Simulation summary

At the r2SCAN meta-GGA level, a Ga atom (bonded to 4 O; to 5 O without the defect; 2.05 Å from the defect) at an O vacancy holding one H (charge -1; as H on metal; the missing O was bonded to 2 Ga and 1 Zn; nearest metals Zn at 1.4 Å, Ga at 1.4 Å, Ga at 2.0 Å, Zn at 3.4 Å and Zn at 3.7 Å) in amorphous InGaZnO4 (cooled at 3 K/ps) (remark: not checked against measurements; a learned potential made the glass; it may ionize in a larger cell; metals trap two of the electrons, and in HSE06 such forms are almost never as stable as charge +1; without the cell's charged background, about 0.2 eV higher per unit of positive charge; with the core hole its sign may differ) shows an initial-state Ga 1s binding-energy shift (relative to its element's mean in the defect-free film) of 0.45 eV and an initial-state Ga 1s binding-energy shift (relative to the same atom without the defect) of 0.51 eV. According to r2SCAN meta-GGA, a Ga atom (bonded to 5 O; 3.74 Å from the defect) at an O vacancy (charge +2; the missing O was bonded to 3 Ga; nearest metals Ga at 1.9 Å, Ga at 1.9 Å, Ga at 2.4 Å, Zn at 2.7 Å and Zn at 3.1 Å) in amorphous 1:3:2 indium-gallium-zinc oxide (remark: not checked against measurements; a learned potential made the glass; without the cell's charged background, about 0.2 eV higher per unit of positive charge; with the core hole its sign may differ) has an initial-state Ga 1s binding-energy shift (relative to its element's mean in the defect-free film) of 0.60 eV and an initial-state Ga 1s binding-energy shift (relative to the same atom without the defect) of 0.21 eV.